Simulation summary

1. electron-induced loss of a singly charged fluorine cation from gas-phase IrF(CO) leaving neutral Ir(CO) and 2 free electrons: PBE0-D3(BJ)//ωB97X-D3(BJ) (remark: not checked against measurements) thermochemical threshold energy at 0 K 21.61 eV
2. gas-phase ion-pair formation e⁻ + SnH2(PMe3) → SnH2⁻ + PMe3⁺ + e⁻: B2GP-PLYP-D3(BJ)//ωB97X-D3(BJ) (remark: not checked against measurements) thermochemical threshold energy at 0 K 7.83 eV
3. dissociative electron attachment to gas-phase SeO2(OH) forming OH⁻ and SeO2: r²SCAN-D4//ωB97X-D3(BJ) (remark: not checked against measurements) thermochemical threshold energy at 0 K -0.40 eV
4. gas-phase dissociative ionization e⁻ + MgH(NMe2) → MgH + NMe2⁺ + 2 e⁻: PBE0-D3(BJ)//ωB97X-D3(BJ) (remark: not checked against measurements; a ground state's spin is unsure; the ion is taken intact, though it has a lower isomer) thermochemical threshold energy at 0 K 11.38 eV
5. the gas-phase ion-pair formation e⁻ + NbOBr → NbBr⁺ + O⁻ + e⁻: B2GP-PLYP-D3(BJ)//ωB97X-D3(BJ) (remark: not checked against measurements) thermochemical threshold energy at 0 K 13.38 eV
6. electron-induced loss of a singly charged chlorine cation from gas-phase ZnCl(OCH2CF3) leaving neutral Zn(OCH2CF3) and 2 free electrons: r²SCAN-D4//ωB97X-D3(BJ) (remark: not checked against measurements) thermochemical threshold energy at 0 K 17.44 eV
7. dissociative electron ionisation of an isolated PtBr(CO) molecule into PtBr⁺, neutral CO and 2 outgoing electrons: PBE0-D3(BJ)//ωB97X-D3(BJ) (remark: not checked against measurements) thermochemical threshold energy at 0 K 12.00 eV
8. polar dissociation of an isolated InH3(NH3) molecule to InH2(NH3)⁺ and H⁻ by electron impact: CCSD(T)//ωB97X-D3(BJ) (remark: not checked against measurements) thermochemical threshold energy at 0 K 8.07 eV
9. polar dissociation of an isolated WO2Cl2 molecule to WO2Cl⁺ and Cl⁻ by electron impact: ωB97M-V//ωB97X-D3(BJ) (remark: not checked against measurements) thermochemical threshold energy at 0 K 10.55 eV
10. gas-phase dissociative ionization e⁻ + MoMeCl3 → MoMeCl2 + Cl⁺ + 2 e⁻: ωB97M-V//ωB97X-D3(BJ) (remark: not checked against measurements) thermochemical threshold energy at 0 K 16.67 eV
11. B(NCO)2⁺ + NCO⁻ channel in the electron-impact ion-pair dissociation of gas-phase B(NCO)3: ωB97M-V//ωB97X-D3(BJ) (remark: not checked against measurements) thermochemical threshold energy at 0 K 8.69 eV
12. dissociative electron attachment to gas-phase CFI yielding F⁻ and CI: CCSD(T)//ωB97X-D3(BJ) (remark: not checked against measurements) thermochemical threshold energy at 0 K 1.52 eV
13. gas-phase dissociative electron attachment e⁻ + ReO(OMe) → ReO + OCH3⁻: B2GP-PLYP-D3(BJ)//ωB97X-D3(BJ) (remark: not checked against measurements; a ground state's spin is unsure; lacks the spin-orbit correction) thermochemical threshold energy at 0 K 3.30 eV
14. gas-phase dissociative electron attachment e⁻ + n-C5H12 → CH3CHCH2CH2CH3⁻ + H, parent molecule: pentane: PBE0-D3(BJ)//ωB97X-D3(BJ) (remark: not checked against measurements) thermochemical threshold energy at 0 K 4.27 eV
15. the gas-phase dissociative ionization e⁻ + SiCpMe2 → SiCpMe⁺ + CH3 + 2 e⁻: r²SCAN-D4//ωB97X-D3(BJ) (remark: not checked against measurements) thermochemical threshold energy at 0 K 9.07 eV
16. gas-phase dissociative ionization e⁻ + TiCp2 → TiCp + Cp⁺ + 2 e⁻: r²SCAN-D4//ωB97X-D3(BJ) (remark: not checked against measurements; a ground state's spin is unsure) thermochemical threshold energy at 0 K 12.88 eV
17. gas-phase dissociative ionization e⁻ + SnH3Me → SnH2Me + H⁺ + 2 e⁻: B2GP-PLYP-D3(BJ)//ωB97X-D3(BJ) (remark: not checked against measurements) thermochemical threshold energy at 0 K 16.73 eV
18. polar dissociation of an isolated Fe(CO)4(PH3) molecule to Fe(CO)3(PH3)⁻ and CO⁺ by electron impact: r²SCAN-D4//ωB97X-D3(BJ) (remark: not checked against measurements) thermochemical threshold energy at 0 K 13.76 eV